First-principles data

| compound | symmetry | case | functional | remark | result | experiment |
|---|---|---|---|---|---|---|
| nitratine (NaNO<sub>3</sub>) | #167 | under an applied pressure of 1.5 GPa | LDA | - | calculated band gap E<sub>g</sub> 3.02 eV | - |
| Ti-Ir-Cu compound Ti<sub>2</sub>IrCu | #123 | keeping the Ti<sub>2</sub>CoCu lattice | r²SCAN | - | density of states within about 0.2 eV of the Fermi energy 0.738 states/eV per atom; average electron speed at the Fermi level 2.434 10⁵ m/s | - |
| ordered GaTe<sub>0.75</sub>Se<sub>0.25</sub> | #156 | +1% [0001] uniaxial strain | PBE+D3(BJ) | - | calculated lowest direct band-gap energy E<sub>dir</sub> 0.358 eV | - |
| zinc tin oxide ZnSnO<sub>3</sub> | #12 | +3% [001] uniaxial strain | rigid-ion Morse (force field) | - | volume per atom 12.2 Å³/atom | - |
| ordered PbS<sub>0.5</sub>Se<sub>0.5</sub> | - | 2D form, under an in-plane biaxial strain of -0.75% | GGA-PBEsol | - | energy difference ΔE with respect to the unstrained lattice 1.403 meV/atom; average in-plane stress (tensile positive) -0.659 N/m | - |
| β-MgCl<sub>2</sub> | #164 | ε<sub>biax</sub> = +1.5% in the (0001) plane | PBEsol+D3(BJ) | - | m<sub>h</sub>* (harmonic average over directions) 0.940 m₀; energy difference ΔE with respect to the unstrained lattice 2.629 meV/atom; average of the two in-plane principal stresses (tension taken as positive) 1.246 GPa | - |
| SnSiO4 | Cmmm | -3% biaxial strain in the (001) plane | GGA-PBEsol | - | longest Si–neighbour distance in the first coordination sphere 1.876 angstrom; strain along the (001) plane normal 2.253 % | - |
| Li<sub>2</sub>AgHF<sub>2</sub> | #164 | ε<sub>biax</sub> = -0.75% in the (0001) plane | GGA-PBE | doubtful | density of states within about 0.2 eV of the Fermi energy 0.059 states/eV per atom | - |
| sarcopside-type Ni<sub>3</sub>P<sub>2</sub>O<sub>8</sub> | - | under an applied pressure of 3 GPa | GGA-PBEsol | - | longest P–neighbour distance in the first coordination sphere 1.606 angstrom; change in cell volume -2.533 % | - |
| Hg-Nb compound HgNb<sub>2</sub> | #194 | - | PW91 | - | volume per atom 19.0 Å³/atom | - |
| barium magnesium phosphide BaMg<sub>2</sub>P<sub>2</sub> | #164 | ε<sub>biax</sub> = +0.75% in the (0001) plane | PET-OMat-S+D3(BJ) (machine-learned potential) | - | volume per atom 24.7 Å³/atom | - |
| ordered Cd<sub>0.5</sub>Zn<sub>0.5</sub>S | #8 | strained +5.4% in shear between [100] and [010] | PBE0@PBE | - | calculated lowest direct band-gap energy E<sub>dir</sub> 3.204 eV | - |
| Al<sub>2</sub>CS | #160 | - | GGA-PBEsol | - | K<sub>0</sub> 96 GPa | - |
| Ti-V-Co compound TiV<sub>2</sub>Co<sub>9</sub> | #160 | - | GGA-PBE | - | volume per atom 11.0 Å³/atom | - |
| ordered AlSe<sub>0.5</sub>S<sub>0.5</sub> | #187 | - | LDA | - | effective mass of electrons 0.48 m₀ | - |
| chromium niobium oxide CrNbO<sub>4</sub> | #119 | - | GGA-PBE | - | volume per atom 12.2 Å³/atom | - |
| zirconium iron germanide Zr<sub>2</sub>Fe<sub>3</sub>Ge | #194 | - | LDA | - | lattice constant a 4.913 angstrom; c-axis lattice parameter 7.905 angstrom; theoretical density 8.494 g/cm3; average nearest-neighbour interatomic distance 2.537 angstrom; shortest Ge–neighbor distance in the first coordination shell 2.468 angstrom; longest Ge–neighbour distance in the first coordination sphere 2.468 angstrom | a = 5.02, c = 8.169 Å (MgZn2 type) |
| Ga<sub>2</sub>S<sub>2</sub>Te | #109 | - | PET-OMat-S+D3(BJ) (machine-learned potential) | - | volume per atom 25.0 Å³/atom | - |
| Li<sub>2</sub>FeSiO<sub>4</sub> | #38 | - | MS2 | - | total magnetic moment per atom 0.00 μ_B/atom | - |
| AgHF<sub>2</sub> | #166 | - | GGA-PBEsol | - | E<sub>f</sub> -1.27 eV atom⁻¹ | - |
| Al2TaPO8 | P2 | - | r²SCAN | - | volume per atom 9.0 Å³/atom | - |
| lead sulfide PbS | - | 2D form, keeping the SnS lattice | GGA-PBE | - | electron affinity 2.97 eV | - |
| ordered In<sub>0.5</sub>Ga<sub>0.5</sub>P | #31 | ε<sub>biax</sub> = -2.25% in the (001) plane | GGA-PBE | doubtful | low-frequency dielectric constant 13.6 | - |
| Ti3V3GaGe | R3 | - | PET-OMAD-S (machine-learned potential) | - | C<sub>44</sub> 57.47 GPa; VRH Poisson's ratio 0.339; aggregate compressional wave velocity V<sub>P</sub> 5.646 km s⁻¹; isotropic aggregate V<sub>S</sub> 2.788 km s⁻¹; Debye temperature (elastic) 384.4 K | - |
| MnSb | Cmcm | - | GGA-PBEsol | - | theoretical density 8.000 g/cm3; average nearest-neighbour interatomic distance 2.653 angstrom; lattice constant a 3.917 angstrom; cell parameter along the b axis 6.984 angstrom; c-axis lattice parameter 5.363 angstrom; mean Mn-site bond distance (CN = 8) 2.664 angstrom | MnSb (NiAs type, P63/mmc): density = 6.86 g/cm³ |
| Sn<sub>3</sub>S<sub>5</sub>Se | #156 | (0001)-plane biaxial strain: -2.25%, cell clamped out of plane | LDA | - | energy difference ΔE with respect to the unstrained lattice 12.66 meV/atom; average of the two in-plane principal stresses (tension taken as positive) -4.330 GPa | - |
| strontium titanium niobium oxide Sr<sub>2</sub>TiNbO<sub>6</sub> | #123 | ε<sub>biax</sub> = -1.5% in the (001) plane | GGA-PBE | - | density of states within about 0.2 eV of the Fermi energy 0.204 states/eV per atom; energy difference ΔE with respect to the unstrained lattice 7.273 meV/atom; average of the two in-plane principal stresses (tension taken as positive) -6.031 GPa | - |
| HgMg<sub>3</sub>S<sub>2</sub>Se<sub>2</sub> | #156 | - | HSE | - | calculated lowest direct band-gap energy E<sub>dir</sub> 2.198 eV | - |
| NbWS4 | P-6m2 | - | GFN1-xTB (tight binding) | without LO-TO splitting | ω<sub>max</sub>(Γ) 434 cm⁻¹ | - |
| PdTe2 | Pa-3 | - | GGA-PBEsol | - | lowest zone-center optical phonon frequency (negative if imaginary) 59.98 cm⁻¹ | - |
| barium manganese mercury sulfide Ba<sub>2</sub>MnHgS<sub>4</sub> | #123 | strained +4.5% in shear between [100] and [001] | optB86b-vdW | - | total magnetic moment per atom 0.53 μ_B/atom | - |
| ordered Sn<sub>0.25</sub>Si<sub>0.75</sub>S<sub>2</sub> | #5 | strained +3.6% in shear between [010] and [001] | PW91 | - | calculated lowest direct band-gap energy E<sub>dir</sub> 2.262 eV | - |